Simulation summary

Q: What does r2SCAN+rVV10 give for Ba/W co-substituted Pca2₁ HfO<sub>2</sub> (Ba on 6.25% of cation sites, W on 6.25% of cation sites) (unstressed, disorder represented by a single Hf<sub>28</sub>Ba<sub>2</sub>W<sub>2</sub>O<sub>64</sub> quasirandom cell)?
A: The average QTAIM atomic charge of Ba is 1.54 e, the average QTAIM atomic charge of Hf is 2.73 e, the average QTAIM atomic charge of W is 3.12 e and the average QTAIM atomic charge of O is -1.34 e.